Calculations on a neutral Se vacancy in Ca6Ga2As2Se5 in R-3m (Se-rich) with r²SCAN+rVV10 yield an E_form of 5.13 eV.